Calculated properties

Ba2CaCuMn2F14 (space group C2/c) was studied in r2SCAN+U, where its electron density of states mass equals 13 m_e, its effective density of conduction states at 300 K equals 1.2e+21 per cm³, its distance to the next conduction band of its spin equals 0.00 eV, its distance to the conduction bottom of the other spin equals 2.01 eV, its hole mass equals 17 m_e and its hole density of states mass equals 11 m_e.
Within r2SCAN+U, Sr2MnWO6 (space group C2/m) is found to have an electrons per atom (filled shells, Mn 3d) of 5.2, a band centre from the valence band top (filled shells, Mn 3d) of -2.26 eV, an electrons per atom (filled shells, W 5d) of 3.0, a band centre from the valence band top (filled shells, W 5d) of -5.56 eV, an electrons per atom (filled shells, O 2p) of 5.1 and a band centre from the valence band top (filled shells, O 2p) of -3.57 eV.
Within HSE, TaIrSi (space group F-43m) is found to have a calculated band gap of 1.46 eV.
Within r2SCAN+rVV10, SrScInCl₆ (space group P3̄1c, No. 163) is found to have a calculated least direct gap of 2.85 eV.
Within r2SCAN+rVV10, K₂InAlSe₄ (space group I4̄, No. 82) is found to have a hole mass (in the ab plane) of 1.3 m_e and a hole mass (along c) of 0.48 m_e.
Sc₄AuGa₃ (space group Pmm2, No. 25) was studied in r²SCAN, where its net moment equals 0.04 μB/atom.
gittinsite (CaZrSi₂O₇) was studied in r²SCAN, where its distance to the next valence band equals 0.14 eV.
AlP₃O₉ (space group Cc, No. 9) was studied in r²SCAN, where its shear modulus equals 65.0 GPa, its Young's modulus equals 152 GPa, its Poisson ratio equals 0.17, its density equals 2.88 g/cm³, its hydrostatic bulk modulus equals 74.5 GPa and its universal anisotropy index equals 0.25. Experiment gives AlP3O9 (tetragonal) a density of 2.779 g/cm³ (298 K).
Nb₅B₂Sb (space group I4/mcm, No. 140) was studied in r²SCAN, where its states at the Fermi level equals 0.28 per eV per atom.
LiNb3Rh4Bi4 (space group I-42m) was studied in r²SCAN, where its electrons per atom (filled shells, Nb 4d) equals 4.1, its band centre from the valence band top (filled shells, Nb 4d) equals -2.24 eV, its electrons per atom (filled shells, Rh 4d) equals 8.4, its band centre from the valence band top (filled shells, Rh 4d) equals -2.84 eV, its electrons per atom (filled shells, Bi 6s) equals 1.6 and its band centre from the valence band top (filled shells, Bi 6s) equals -11.41 eV.
Within r2SCAN + SOC, half-Heusler MnAuSn is found to have an orbital moments (spins along a, Mn) of 0.013 μB, an orbital moments (spins along a, Au) of 0.029 μB and an orbital moments (spins along a, Sn) of -0.004 μB.
Pt₅In (space group Cmmm, No. 65) was studied in r²SCAN (remark: metallic, and in good metals electrons carry most of the heat), where its bulk over shear modulus equals 3.95, its longitudinal sound speed equals 4.06 km/s, its transverse sound speed equals 1.77 km/s, its mean sound speed equals 2.00 km/s, its Debye temperature equals 236 K and its minimum lattice thermal conductivity equals 0.67 W/(m K).
Within r²SCAN, Mg2Ga3 (space group P4/mbm) is found to have a wavelength (dip in reflectance) of 700 nm and a reflectance (dip in reflectance) of 53 %.
Within r²SCAN, YMgGe (space group I4/mmm, No. 139) is found to have a resistivity times mean free path along worst axis of 49.5 ×10⁻¹⁶ Ω m².
PaSc₂Co₂ (space group Immm, No. 71) was studied in r²SCAN, where its unscreened plasma energy of free electrons equals 3.74 eV, its least unscreened plasma energy over polarisations equals 1.85 eV, its lowest plasmon equals 15.70 eV, its sunlight absorbed by an opaque piece equals 43 %, its daylight through a 10 nm film equals 15 % and its width of hyperbolic range equals 0.00 eV.
MgBe₂Br₆ (space group C2/c, No. 15) was studied in r2SCAN+rVV10, where its hole mass (at 2° from the normal to the bc plane) equals 1.8 m_e, its hole mass (along b) equals 3.9 m_e and its hole mass (at 2° from c) equals 5.6 m_e.
ErSnGe (space group Cmcm, No. 63) was studied in r²SCAN (remark: metallic, and in good metals electrons carry most of the heat), where its bulk over shear modulus equals 1.59, its longitudinal sound speed equals 3.97 km/s, its transverse sound speed equals 2.32 km/s, its mean sound speed equals 2.58 km/s, its Debye temperature equals 269 K and its minimum lattice thermal conductivity equals 0.59 W/(m K).
Sr₂SnMoO₆ (space group P2₁/c, No. 14) was studied in r²SCAN, where its energy of formation equals -2.50 eV/atom.
Within r2SCAN+rVV10, C₇H₇IO (space group Pca2₁, No. 29) is found to have a quadrupole coupling size (I) of 1812 MHz and a highest NQR line (I) of 543 MHz.
Within r²SCAN, Nb4GeB (space group P4/mcc) is found to have a permittivity at 633 nm (ε1) of 2.9 and a permittivity at 633 nm (ε2) of 30.
Pt₅AgP (space group P4/mmm, No. 123) was studied in r²SCAN, where its electrons per atom (filled shells, Pt 5d) equals 9.0, its band centre from the Fermi level (filled shells, Pt 5d) equals -3.18 eV, its electrons per atom (filled shells, Ag 4d) equals 9.8, its band centre from the Fermi level (filled shells, Ag 4d) equals -4.14 eV, its electrons per atom (filled shells, P 3p) equals 3.4 and its band centre from the Fermi level (filled shells, P 3p) equals -6.38 eV.
Within r²SCAN, HfIn (space group P4/mmm, No. 123) is found to have a nearest neighbours (Hf–Hf) of 3.10 Å and a nearest neighbours (In–In) of 3.10 Å.
KCeCu₂Cl₈ (space group P1̄, No. 2) was studied in r2SCAN+U, where its distance to the next valence band of its spin equals 0.30 eV.
Within r²SCAN, Sr₃PaPu₂N₆ (space group C2/m, No. 12) is found to have a magnetisation of 0.52 T and a spin polarisation at Fermi level of 100 %.